DFT results

compound  symmetry  theory  remark  c-axis unscreened plasma energy [eV]
V4Nb  R-3m  r²SCAN  doubtful  6.101